orthorhombic Ca₂PbSn₅ (Pmmm, #47), applied [100]–[001] shear of +4.5% / DFT-PBEsol / electronic density of states near the Fermi level (within about 0.2 eV): 0.373 states/eV per atom / σ_shear: 1.399 GPa
CsCl-type RuTi / RPBE / electronic density of states near the Fermi level (within about 0.2 eV): 0.274 states/eV per atom / ⟨vF⟩: 6.160 10⁵ m/s / Hill shear modulus: 104.0 GPa / VRH Young's modulus: 266.7 GPa / C11: 396.5 GPa / C12: 108.7 GPa
tetragonal Ni₃Cu (I4/mmm, #139) / DFT-PBEsol / electronic density of states near the Fermi level (within about 0.2 eV): 1.251 states/eV per atom / ⟨vF⟩: 2.106 10⁵ m/s / spin polarisation in the vicinity of the Fermi level: -66.90 % / max. atomic spin moment ms: 0.518 μ_B
cubic Tl₂OsBr₆ (Fm-3m, #225) / DFT-r2SCAN / electronic density of states near the Fermi level (within about 0.2 eV): 0.539 states/eV per atom / spin polarisation in the vicinity of the Fermi level: -100 % / max. atomic spin moment ms: 1.216 μ_B